DFT results

fcc cobalt metal(001) surface, 12.1 Å thin film | vdW-DF-cx | net magnetic moment μ: 1.64 μB/atom
Cu3Au-type La<sub>3</sub>In(111) surface, 11.7 Å thin film | DFT-PBE | average nearest-neighbor distance: 3.428 angstrom | film thickness (nucleus to nucleus): 8.757 angstrom | smallest interatomic separation: 3.401 angstrom